We ran ωB97M-V//r²SCAN+rVV10 on the reaction O-H* + Ru(tmm)(CO)3 → O-Ru(CO)3(tmm·H)* (Ru(tmm)(CO)3 = tricarbonyl(trimethylenemethane)ruthenium) at a full inhibitor layer of (3-aminopropyl)triethoxysilane (bound by APTES + H* → SiC7H18NO2* + C2H6O; 1.4 per nm²) on amorphous SiO<sub>2</sub> film surface with an areal OH density of 4.1/nm² (1.45 nm² of surface per supercell) (remark: not checked against measurements; an unconfirmed saddle; one patch of a glass that a learned potential made; the slab has a lower form) and found that its transition-state energy (relative to the separated reactants) is 1.26 eV, its activation barrier (from the adsorbed state) is 1.93 eV and its shift of the transition-state energy by the inhibitor (inhibited less uninhibited surface, each at its best site) is 1.13 eV.
When the reaction N-H* + Ru(tmm)(CO)3 → N-Ru(CO)3(tmm·H)* (Ru(tmm)(CO)3 = tricarbonyl(trimethylenemethane)ruthenium) at a full inhibitor layer of benzotriazole (bound by benzotriazole + NH2* → C6H4N3* + NH3; 3.4 per nm²) on a-Si<sub>3</sub>N<sub>4</sub> with 4.3 NH<sub>2</sub>/nm² and 4.3 NH/nm² (1.16 nm² of surface per supercell) is calculated with r²SCAN+rVV10 (remark: not checked against measurements; a higher saddle may lie on the way; from a constrained structure, not a true saddle; its edge-sharing tetrahedra may be unusually reactive; one patch of a glass that a learned potential made; the slab has a lower form; the true top may be higher), the transition-state energy (relative to the separated reactants) is 2.31 eV, the activation barrier (from the adsorbed state) is 2.92 eV and the shift of the transition-state energy by the inhibitor (inhibited less uninhibited surface, each at its best site) is 1.94 eV.
We ran rev-vdW-DF2//r²SCAN+rVV10 on the reaction O-H* + HfCp(NMe2)3 → O-Hf(C5H5)(NMe2)2* + HNMe2 (HfCp(NMe2)3 = (cyclopentadienyl)tris(dimethylamido)hafnium) at a full inhibitor layer of aniline (bound by aniline + OH* → C6H6N* + H2O; 4.2 per nm²), less one molecule per cell, on amorphous HfO<sub>2</sub> film surface with an areal OH density of 6.7/nm² (1.19 nm² of surface per supercell) (remark: not checked against measurements; a surface atom is drawn up, over an unknown barrier; an unconfirmed saddle; one patch of a glass that a learned potential made) and found that its transition-state energy (relative to the separated reactants) is 0.70 eV, its activation barrier (from the adsorbed state) is 1.42 eV and its shift of the transition-state energy by the inhibitor (inhibited less uninhibited surface, each at its best site) is 2.10 eV.
When the reaction O-H* + AlMe3 → O-AlMe2* + CH4 (AlMe3 = trimethylaluminium) at a full inhibitor layer of bis(dimethylamino)dimethylsilane (bound by SiMe2(NMe2)2 + H* → SiC4H12N* + C2H7N; 1.8 per nm²), less one molecule per cell, on amorphous Al<sub>2</sub>O<sub>3</sub> film surface with an areal OH density of 7.2/nm² (1.11 nm² of surface per supercell) is calculated with ωB97M-V//r²SCAN+rVV10 (remark: not checked against measurements; one patch of a glass that a learned potential made; the slab has a lower form), the transition-state energy (relative to the separated reactants) is -0.90 eV, the activation barrier (from the adsorbed state) is 0.88 eV, the shift of the transition-state energy by the inhibitor (inhibited less uninhibited surface, each at its best site) is 0.44 eV, the reaction energy (from the separated reactants to the adsorbed products) is -3.06 eV and the reaction energy (from the separated reactants to the separated products) is -2.77 eV.